Simulation summary

Within HSE06, BaCo(PO4)2 (C2/m) is found to have a magnitude of the largest Co magnetic moment within atomic spheres of 0.86 μB.